Calculated properties

Formula  Case  Functional  Remark  Initial-state O 1s binding-energy shift (relative to its element's mean in the defect-free film) [eV]  Initial-state O 1s binding-energy shift (relative to the same atom without the defect) [eV]
InGaZnO4 (amorphous, low density, 5.53 g/cm³)  O atom (bonded to 1 In and 2 Ga; 3.61 Å from the defect) at interstitial H (charge +1; as a hydroxyl; nearest metals Zn at 2.4 Å, Ga at 2.5 Å, Ga at 2.5 Å, In at 2.6 Å and In at 3.0 Å)  r2SCAN meta-GGA  not checked against measurements; a learned potential made the glass; without the cell's charged background, about 0.2 eV higher per unit of positive charge; with the core hole its sign may differ  0.64  0.16